DFT results

r²SCAN+rVV10 predicts that amorphous germanium-tellurium-selenium (24 at.% Ge, 40 at.% Te and 36 at.% Se) (remark: a learned potential made the glass; its conductivities tend to be high) has a Cahill-Watson-Pohl minimum thermal conductivity at room temperature of 0.24 W/(m K), a high-temperature minimum thermal conductivity (Cahill model) of 0.24 W/(m K), a longitudinal speed of sound of 2.13 km/s and a shear-wave velocity V$_{S}$ of 1.17 km/s.

r²SCAN+rVV10 gives amorphous B$_{0.5}$N$_{0.5}$:H (10 at.% H, ρ = 3.070 g/cm³) (remark: a learned potential made the glass; the glass is under strong stress) a Cahill-Watson-Pohl minimum thermal conductivity at room temperature of 2.0 W/(m K), a high-temperature minimum thermal conductivity (Cahill model) of 5.1 W/(m K), a longitudinal speed of sound of 14.0 km/s and a shear-wave velocity V$_{S}$ of 8.43 km/s.